Simulation summary

formula & symmetry & system & functional & remark & result \\
\hline
In2PAs & P3m1 & - & LDA & doubtful & polycrystalline shear modulus in the Voigt-Reuss-Hill approximation 29.01 GPa; polycrystalline Young's modulus (Hill) 75.34 GPa; c11 105.2 GPa; c12 48.61 GPa; c13 33.32 GPa; c33 120.7 GPa \\
CFe4SnTi2 & P4/mmm, No. 123 & external pressure of 12 GPa & revTPSS & doubtful & density of states N(E) averaged over approximately EF ± 0.2 eV 0.139 states/eV per atom \\